{"formula": "banalsite (Na₂BaAl₄Si₄O₁₆)", "sg": "No. 45", "xc": "r2SCAN", "u_rms(O) along a at 298 K [Å]": 0.099, "rms vibrational amplitude of O in the b direction at 298 K [Å]": 0.095, "root-mean-square displacement of oxygen along the c axis at 298 K [Å]": 0.097}
{"formula": "BaIn₂F₈ (barium indium fluoride)", "sg": "No. 12", "case": "p-type transport", "xc": "HSE06 with spin–orbit coupling", "remark": "The holes are so heavy that they may hop rather than move in bands, which the calculation assumes", "thermoelectric power at 300 K and a carrier density of 1e+18 cm⁻³ [μV/K]": 756, "thermoelectric power at 300 K and a carrier density of 1e+19 cm⁻³ [μV/K]": 558, "thermoelectric power at 300 K and a carrier density of 1e+20 cm⁻³ [μV/K]": 360, "thermoelectric power at 300 K and a carrier density of 1e+21 cm⁻³ [μV/K]": 162}
{"formula": "sodalite-type Mg₄P₆N₁₂S", "xc": "r2SCAN", "gravimetric heat capacity at constant volume (298 K) [kJ/(kg K)]": 0.688}
{"formula": "Sr₃TeO₆", "sg": "No. 14", "case": "at T = 600 K", "xc": "r2SCAN", "cubic anharmonicity of the forces at classical thermal amplitudes as a percentage of the harmonic term": 20, "% of heat-carrying phonon scattering from 4ph processes": 27, "coherence contribution to lattice thermal conductivity in percent": 42}
{"formula": "Ba₂In₂O₅ (barium indium oxide)", "sg": "No. 121", "xc": "r2SCAN", "remark": "signs depend on the cell's orientation", "electronic contribution to the Pockels coefficient r63 [pm/V]": -2.05, "electronic contribution to the Pockels coefficient r41 [pm/V]": -2.11}
{"formula": "La₄Bi₂O₉ (lanthanum bismuth oxide)", "sg": "No. 1", "case": "at T = 300 K", "xc": "r2SCAN", "a-axis κph within one 100 nm crystallite [W/m·K]": 1.1, "single-grain lattice thermal conductivity κl (b axis, 100 nm grain) [W/m·K]": 1.2, "lattice contribution to the thermal conductivity along c within one grain of size 100 nm [W/m·K]": 0.91}
{"formula": "PdPS", "sg": "No. 60", "case": "at T = 600 K", "xc": "r²SCAN+rVV10", "cubic anharmonicity of the forces at classical thermal amplitudes as a percentage of the harmonic term": 20, "% of heat-carrying phonon scattering from 4ph processes": 11, "coherence contribution to lattice thermal conductivity in percent": 1}
{"formula": "GdScBr₆ (gadolinium scandium bromide)", "sg": "No. 5", "xc": "r²SCAN+rVV10", "remark": "without LO-TO splitting", "highest phonon wavenumber at q = 0 (without LO–TO splitting) [cm⁻¹]": 253}
{"formula": "Ga₇AlO₁₂ (gallium aluminum oxide)", "sg": "No. 2", "xc": "r2SCAN", "wavenumber of the most intense infrared band [cm⁻¹]": 575, "integrated molar absorption coefficient of the strongest IR band [km/mol]": 2627, "total IR intensity [km/mol]": 13200, "highest LO frequency of the IR-active modes [cm⁻¹]": 805}
{"formula": "Föppl-structure Li₂O₂", "case": "negative charge carriers (e⁻)", "xc": "r²SCAN with spin–orbit coupling", "thermoelectric power at 900 K and a carrier density of 1e+18 cm⁻³ [μV/K]": -686, "thermoelectric power at 900 K and a carrier density of 1e+19 cm⁻³ [μV/K]": -488, "thermoelectric power at 900 K and a carrier density of 1e+20 cm⁻³ [μV/K]": -293, "thermoelectric power at 900 K and a carrier density of 1e+21 cm⁻³ [μV/K]": -125}
{"formula": "KAgZrSeS2", "sg": "P21/m", "xc": "r2SCAN", "K root mean square displacement (1D RMSD) at 0 K [Å]": 0.069, "Ag root mean square displacement (1D RMSD) at 0 K [Å]": 0.048, "Zr root mean square displacement (1D RMSD) at 0 K [Å]": 0.041, "Se root mean square displacement (1D RMSD) at 0 K [Å]": 0.045, "S root mean square displacement (1D RMSD) at 0 K [Å]": 0.051}
{"formula": "SrV₂O₆ (strontium vanadium oxide)", "sg": "No. 62", "case": "at T = 300 K", "xc": "r2SCAN", "cubic anharmonicity of the forces at classical thermal amplitudes as a percentage of the harmonic term": 15, "% of heat-carrying phonon scattering from 4ph processes": 7, "coherence contribution to lattice thermal conductivity in percent": 13}
{"formula": "Ba₃B₂S₆", "sg": "No. 15", "xc": "r²SCAN+rVV10", "u_rms(Ba) along a at 298 K [Å]": 0.105, "rms vibrational amplitude of Ba in the b direction at 298 K [Å]": 0.112, "root-mean-square displacement of barium along the c axis at 298 K [Å]": 0.109, "u_rms(B) along a at 298 K [Å]": 0.107, "rms vibrational amplitude of B in the b direction at 298 K [Å]": 0.103, "root-mean-square displacement of boron along the c axis at 298 K [Å]": 0.106}
{"formula": "Zr-Pd compound ZrPd₂", "sg": "No. 139", "xc": "r2SCAN", "Drude plasma energy [eV]": 4.5, "r.m.s. band velocity at the Fermi level [×10⁶ m/s]": 0.48, "logarithmic average phonon frequency ω_log [meV]": 11, "Allen–Dynes root-mean-square phonon frequency ω2 [meV]": 15, "λ⟨(ħω)²⟩ [meV²]": 64, "phonon energy at which the cumulative electron-phonon coupling λ(ω) reaches half its total [meV]": 13}
{"formula": "Hf-Pt-In-Bi compound Hf₂Pt₂InBi", "sg": "No. 122", "case": "at T = 600 K", "xc": "r2SCAN", "frequency at which the normalised accumulated lattice thermal conductivity reaches 50% [cm⁻¹]": 45, "frequency at which the normalised accumulated lattice thermal conductivity reaches 90% [cm⁻¹]": 102}
{"formula": "CoNi₃Si₈ (cobalt nickel silicide)", "sg": "No. 221", "xc": "r2SCAN", "average linear thermal expansivity at T = 300 K [ppm/°C]": 9.1, "average linear CTE (300–1000 K) [ppm/°C]": 10.4, "αL (full QHA, 300 K) [ppm/°C]": 9.5, "electronic contribution to the CTE [ppm/°C]": 0.1, "average Gruneisen parameter at 300 K": 1.71, "rate of pressure rise with temperature at constant volume at 300 K [MPa/K]": 4.6}